Task: estimate the PBEsol+D3(BJ) result for In7P4As3 in Cm (under biaxial strain of +1.2% in the (001) plane).
Answer: E(ε) − E(0) 2.947 meV per atom and average in-plane stress (tensile positive) 1.484 GPa

Q: What does PBEsol give for SiGe in P3m1 (under biaxial strain of -1.5% in the (11-20) plane)?
A: The E(ε) − E(0) is 5.851 meV per atom and the average in-plane stress (tensile positive) is -2.881 GPa.

Task: estimate the PET-OMat-S (machine-learned potential) result for ZrAl2Sn in Pmm2 (uniaxial [100] strain of +2%).
Answer: E(ε) − E(0) 3.432 meV per atom and uniaxial stress σ (positive in tension) 1.806 GPa

Task: estimate the EAM (force field) result for Fe6Co5Ni in Pmmm (+1.6% uniaxial strain along [010]).
Answer: E(ε) − E(0) 0.582 meV per atom and uniaxial stress σ (positive in tension) 1.035 GPa

Q: What does GFN1-xTB (tight binding) give for GeSi2N4 in Pm (+3.38% shear strain between [001] and [010])?
A: The E(ε) − E(0) is 2.640 meV per atom and the τ_shear is 2.117 GPa.

Task: estimate the CHGNet 0.3.0 (machine-learned potential) result for LiBiS2 in P4/mmm (+2.25% biaxial strain in the (001) plane, other dimensions held).
Answer: E(ε) − E(0) 8.198 meV per atom and average in-plane stress (tensile positive) 2.662 GPa

Q: What does EAM (force field) give for Co4Al3Fe in P4/mmm (under biaxial strain of +2% in the (100) plane)?
A: The E(ε) − E(0) is 3.445 meV per atom and the average in-plane stress (tensile positive) is 2.178 GPa.

Q: What does SevenNet-0 (machine-learned potential) give for TaNb5N6 in Imm2 (-2% uniaxial strain along [001])?
A: The E(ε) − E(0) is 5.084 meV per atom and the uniaxial stress σ (positive in tension) is -7.378 GPa.